Calculated properties

compound, space group, case, theory, WF [eV]
tetragonal ZnZrSc₄(110) surface, P4/mmm, thickness t = 9.1 Å, HSE, 3.0